First-principles data

Within r2SCAN shifted to the HSE06 gap, tetragonal Ta2CaRb2O7 (I4/mmm, No. 139) is found to have a direct absorption edge (α = 1 μm⁻¹) of 4.80 eV, a calculated excess of the optical onset over the energy gap of 1.20 eV, a direct absorption edge (α = 10 μm⁻¹) of 5.41 eV, a direct absorption coefficient at 589 nm of 0.00 per μm and a maximum theoretical PV efficiency for a 0.5-micrometer-thick absorber (direct absorption only) of 0.0 %. Within r2SCAN shifted to the HSE06 gap, monoclinic PuCa2O5 (C2/c, No. 15) is found to have a direct absorption edge (α = 1 μm⁻¹) of 3.01 eV, a calculated excess of the optical onset over the energy gap of 0.04 eV, a direct absorption edge (α = 10 μm⁻¹) of 4.18 eV, a direct absorption coefficient at 589 nm of 0.00 per μm and a maximum theoretical PV efficiency for a 0.5-micrometer-thick absorber (direct absorption only) of 1.9 %. hexagonal Sb2Si3O9 (P63/m, No. 176) was studied in r2SCAN+rVV10 shifted to the HSE06 gap, where its direct absorption edge (α = 1 μm⁻¹) equals 6.05 eV, its calculated excess of the optical onset over the energy gap equals 0.56 eV, its direct absorption edge (α = 10 μm⁻¹) equals 6.58 eV, its direct absorption coefficient at 589 nm equals 0.00 per μm and its maximum theoretical PV efficiency for a 0.5-micrometer-thick absorber (direct absorption only) equals 0.0 %. triclinic C8H24Cl2CuN4O8 (P-1, No. 2) was studied in r2SCAN+rVV10 shifted to the HSE06 gap, where its direct absorption edge (α = 1 μm⁻¹) equals 5.73 eV, its calculated excess of the optical onset over the energy gap equals 2.09 eV, its direct absorption edge (α = 10 μm⁻¹) equals 5.79 eV, its direct absorption coefficient at 589 nm equals 0.00 per μm and its maximum theoretical PV efficiency for a 0.5-micrometer-thick absorber (direct absorption only) equals 0.0 %. triclinic SrNaP3O9 (P-1, No. 2) was studied in r2SCAN shifted to the HSE06 gap, where its direct absorption edge (α = 1 μm⁻¹) equals 8.17 eV, its calculated excess of the optical onset over the energy gap equals 0.69 eV, its direct absorption edge (α = 10 μm⁻¹) equals 9.33 eV, its direct absorption coefficient at 589 nm equals 0.00 per μm and its maximum theoretical PV efficiency for a 0.5-micrometer-thick absorber (direct absorption only) equals 0.0 %. rhombohedral ordered RbI0.375Br0.125Cl0.5 (R-3m, No. 166) was studied in r2SCAN+rVV10 shifted to the HSE06 gap, where its direct absorption edge (α = 1 μm⁻¹) equals 5.05 eV, its calculated excess of the optical onset over the energy gap equals 0.07 eV, its direct absorption edge (α = 10 μm⁻¹) equals 6.19 eV, its direct absorption coefficient at 589 nm equals 0.00 per μm and its maximum theoretical PV efficiency for a 0.5-micrometer-thick absorber (direct absorption only) equals 0.0 %. monoclinic ordered BeI1.5Cl0.5 (Cm, No. 8) was studied in r2SCAN+rVV10 shifted to the HSE06 gap, where its direct absorption edge (α = 1 μm⁻¹) equals 5.56 eV, its calculated excess of the optical onset over the energy gap equals 0.32 eV, its direct absorption edge (α = 10 μm⁻¹) equals 5.81 eV, its direct absorption coefficient at 589 nm equals 0.00 per μm and its maximum theoretical PV efficiency for a 0.5-micrometer-thick absorber (direct absorption only) equals 0.0 %. triclinic C10H20MgO12 (P-1, No. 2) was studied in r2SCAN+rVV10 shifted to the HSE06 gap, where its direct absorption edge (α = 1 μm⁻¹) equals 4.25 eV, its calculated excess of the optical onset over the energy gap equals 0.00 eV, its direct absorption edge (α = 10 μm⁻¹) equals 4.59 eV, its direct absorption coefficient at 589 nm equals 0.00 per μm and its maximum theoretical PV efficiency for a 0.5-micrometer-thick absorber (direct absorption only) equals 0.0 %. CaBiF5 (P21/c) was studied in r2SCAN shifted to the HSE06 gap+SOC, where its direct absorption edge (α = 1 μm⁻¹) equals 5.94 eV, its calculated excess of the optical onset over the energy gap equals 0.48 eV, its direct absorption edge (α = 10 μm⁻¹) equals 6.16 eV, its direct absorption coefficient at 589 nm equals 0.00 per μm and its maximum theoretical PV efficiency for a 0.5-micrometer-thick absorber (direct absorption only) equals 0.0 %. orthorhombic C8H8N2 (P212121, No. 19) was studied in r2SCAN+rVV10 shifted to the HSE06 gap, where its direct absorption edge (α = 1 μm⁻¹) equals 3.94 eV, its calculated excess of the optical onset over the energy gap equals 0.09 eV, its direct absorption edge (α = 10 μm⁻¹) equals 4.00 eV, its direct absorption coefficient at 589 nm equals 0.00 per μm and its maximum theoretical PV efficiency for a 0.5-micrometer-thick absorber (direct absorption only) equals 0.1 %. Within r2SCAN+U+rVV10 shifted to the HSE06 gap, orthorhombic CrF5 (chromium(V) fluoride) (Pnma, No. 62) is found to have a direct absorption edge (α = 1 μm⁻¹) of 4.42 eV, a calculated excess of the optical onset over the energy gap of 1.34 eV, a direct absorption edge (α = 10 μm⁻¹) of 5.04 eV, a direct absorption coefficient at 589 nm of 0.00 per μm and a maximum theoretical PV efficiency for a 0.5-micrometer-thick absorber (direct absorption only) of 0.5 %. Within r2SCAN shifted to the HSE06 gap, triclinic ZnCs4Ge2O7 (P-1, No. 2) is found to have a direct absorption edge (α = 1 μm⁻¹) of 4.92 eV, a calculated excess of the optical onset over the energy gap of 0.91 eV, a direct absorption edge (α = 10 μm⁻¹) of 5.91 eV, a direct absorption coefficient at 589 nm of 0.00 per μm and a maximum theoretical PV efficiency for a 0.5-micrometer-thick absorber (direct absorption only) of 0.0 %. orthorhombic CsFePO4·6H2O (Imm2, No. 44) was studied in r2SCAN+U shifted to the HSE06 gap, where its direct absorption edge (α = 1 μm⁻¹) equals 6.13 eV, its calculated excess of the optical onset over the energy gap equals 2.42 eV, its direct absorption edge (α = 10 μm⁻¹) equals 7.38 eV, its direct absorption coefficient at 589 nm equals 0.00 per μm and its maximum theoretical PV efficiency for a 0.5-micrometer-thick absorber (direct absorption only) equals 0.0 %. monoclinic Np4Na3O12 (C2/c, No. 15) was studied in r2SCAN shifted to the HSE06 gap, where its direct absorption edge (α = 1 μm⁻¹) equals 2.90 eV, its calculated excess of the optical onset over the energy gap equals 0.10 eV, its direct absorption edge (α = 10 μm⁻¹) equals 3.39 eV, its direct absorption coefficient at 589 nm equals 0.00 per μm and its maximum theoretical PV efficiency for a 0.5-micrometer-thick absorber (direct absorption only) equals 5.9 %. Within r2SCAN shifted to the HSE06 gap, monoclinic PaCa2Cs3O6 (C2/m, No. 12) is found to have a direct absorption edge (α = 1 μm⁻¹) of 4.67 eV, a calculated excess of the optical onset over the energy gap of 0.45 eV, a direct absorption edge (α = 10 μm⁻¹) of 5.62 eV, a direct absorption coefficient at 589 nm of 0.00 per μm and a maximum theoretical PV efficiency for a 0.5-micrometer-thick absorber (direct absorption only) of 0.0 %. Within r2SCAN+rVV10 shifted to the HSE06 gap, monoclinic C7H13N3O3 (P21, No. 4) is found to have a direct absorption edge (α = 1 μm⁻¹) of 5.21 eV, a calculated excess of the optical onset over the energy gap of 0.00 eV, a direct absorption edge (α = 10 μm⁻¹) of 5.21 eV, a direct absorption coefficient at 589 nm of 0.00 per μm and a maximum theoretical PV efficiency for a 0.5-micrometer-thick absorber (direct absorption only) of 0.0 %. Within r2SCAN+rVV10 shifted to the HSE06 gap, orthorhombic NaBNH5 (NaAB) (Pbca, No. 61) is found to have a direct absorption edge (α = 1 μm⁻¹) of 6.09 eV, a calculated excess of the optical onset over the energy gap of 0.54 eV, a direct absorption edge (α = 10 μm⁻¹) of 7.03 eV, a direct absorption coefficient at 589 nm of 0.00 per μm and a maximum theoretical PV efficiency for a 0.5-micrometer-thick absorber (direct absorption only) of 0.0 %. P2Se2O9 (Cc) was studied in r2SCAN shifted to the HSE06 gap, where its direct absorption edge (α = 1 μm⁻¹) equals 4.54 eV, its calculated excess of the optical onset over the energy gap equals 0.14 eV, its direct absorption edge (α = 10 μm⁻¹) equals 4.78 eV, its direct absorption coefficient at 589 nm equals 0.00 per μm and its maximum theoretical PV efficiency for a 0.5-micrometer-thick absorber (direct absorption only) equals 0.0 %. calcite-type AlBO3 (R-3c) was studied in r2SCAN shifted to the HSE06 gap, where its direct absorption edge (α = 1 μm⁻¹) equals 8.54 eV, its calculated excess of the optical onset over the energy gap equals 0.59 eV, its direct absorption edge (α = 10 μm⁻¹) equals 9.23 eV, its direct absorption coefficient at 589 nm equals 0.00 per μm and its maximum theoretical PV efficiency for a 0.5-micrometer-thick absorber (direct absorption only) equals 0.0 %. Within r2SCAN shifted to the HSE06 gap, hexagonal Be4KSbO7 (P63mc, No. 186) is found to have a direct absorption edge (α = 1 μm⁻¹) of 6.05 eV, a calculated excess of the optical onset over the energy gap of 0.52 eV, a direct absorption edge (α = 10 μm⁻¹) of 6.35 eV, a direct absorption coefficient at 589 nm of 0.00 per μm and a maximum theoretical PV efficiency for a 0.5-micrometer-thick absorber (direct absorption only) of 0.0 %. Within r2SCAN+rVV10 shifted to the HSE06 gap, CsMgScI6 (P312) is found to have a direct absorption edge (α = 1 μm⁻¹) of 3.53 eV, a calculated excess of the optical onset over the energy gap of 0.01 eV, a direct absorption edge (α = 10 μm⁻¹) of 3.67 eV, a direct absorption coefficient at 589 nm of 0.00 per μm and a maximum theoretical PV efficiency for a 0.5-micrometer-thick absorber (direct absorption only) of 1.1 %. rhombohedral BiMgTiP3O12 (R3c, No. 161) was studied in r2SCAN shifted to the HSE06 gap, where its direct absorption edge (α = 1 μm⁻¹) equals 3.14 eV, its calculated excess of the optical onset over the energy gap equals 0.06 eV, its direct absorption edge (α = 10 μm⁻¹) equals 3.91 eV, its direct absorption coefficient at 589 nm equals 0.00 per μm and its maximum theoretical PV efficiency for a 0.5-micrometer-thick absorber (direct absorption only) equals 2.9 %. Within r2SCAN shifted to the HSE06 gap, rhombohedral In3KCs2F12 (R-3m, No. 166) is found to have a direct absorption edge (α = 1 μm⁻¹) of 6.98 eV, a calculated excess of the optical onset over the energy gap of 0.23 eV, a direct absorption edge (α = 10 μm⁻¹) of 7.74 eV, a direct absorption coefficient at 589 nm of 0.00 per μm and a maximum theoretical PV efficiency for a 0.5-micrometer-thick absorber (direct absorption only) of 0.0 %. Within r2SCAN+U shifted to the HSE06 gap, trigonal Ta2Mn2Ba6Na2O17 (P-3m1, No. 164) is found to have a direct absorption edge (α = 1 μm⁻¹) of 3.48 eV, a calculated excess of the optical onset over the energy gap of 0.10 eV, a direct absorption edge (α = 10 μm⁻¹) of 5.27 eV, a direct absorption coefficient at 589 nm of 0.00 per μm and a maximum theoretical PV efficiency for a 0.5-micrometer-thick absorber (direct absorption only) of 1.3 %.